Task: estimate the r²SCAN result for a (111) thin film of In (indium metal) (thickness t ≈ 9 Å).
Answer: work function Φ 4.06 eV

Task: estimate the GGA-PBEsol result for RuCoAl in #107.
Answer: elastic stiffness c13 184.0 GPa, elastic stiffness c33 267.8 GPa, elastic stiffness c44 162.2 GPa, maximum local spin moment 1.368 Bohr magnetons, polycrystalline Poisson's ratio ν (Hill average) 0.289 and isotropic aggregate VP 6.505 km s⁻¹

Q: What does r2SCAN+rVV10 give for a neutral W-on-Te antisite (WTe) (next to 3 W) in NbWTe₄ in #187 (supercell size: 24 atoms, reference: pure elements) (remark: doubtful: it includes the strain energy of another functional's geometry)?
A: The E_f is 4.35 eV.

Task: estimate the r²SCAN result for Se substituting for Cl in Rb2ClI in P4/mmm (1 in 8).
Answer: theoretical largest energy gap near the Fermi level 3.162 eV and theoretical highest occupied to lowest unoccupied eigenvalue gap 1.045 eV

Task: estimate the HSE06 result for the (001) face of SnGe₂O₆ in #15 (5.3 Å thick film).
Answer: theoretical minimum direct energy gap 2.873 eV

Q: What does MACE-MPA-0 (machine-learned potential) give for the (100) face of Ru₂NiAl₃ in #65 (6.2 Å thick film)?
A: The γ_surf is 2.22 J m-2.

Task: estimate the r²SCAN result for the (100) surface of TaTe4 in P4/mcc (6.6 Å film).
Answer: mean nearest-neighbor separation 2.857 Å, extent of the slab's atomic coordinates along the surface normal 4.326 Å and shortest interatomic distance 2.838 Å

Task: estimate the PBE+D3(BJ) result for a 2D form of ordered Zr₀.₅Ti₀.₅Se₂ in #10 (1 layer thick).
Answer: energy of cleavage 0.50 J m-2

Experiment gives LiTaO3 (R3c) a formation enthalpy of -1419.2 kJ/mol (hexagonal, 298 K).
Task: estimate the MACE-MPA-0+D3(BJ) (machine-learned potential) result for ferroelectric lithium metatantalate.
Answer: formation enthalpy -2.93 eV atom⁻¹

Q: What does GGA-PBEsol give for a 2D form of In₅GaTeSe₅?
A: The formation enthalpy is -0.44 eV atom⁻¹.

Task: estimate the HSEsol result for a 2D form of Mo₃S₄SeTe in #8 (1 layer thick) (remark: doubtful).
Answer: ionization energy 5.77 eV

Task: estimate the GGA-PBE result for a Pb dopant on an In site (PbIn) in ordered Al₀.₇₅In₀.₂₅ in #166 (doped at 1 in 9, biaxially strained by -1.5% in the (111) plane).
Answer: lattice parameter a 5.923 Å, cell parameter along the c axis 7.656 Å, avg. dopant–NN distance (12 neighbors) 3.079 Å and relative variation of the volume per atom 0.825 %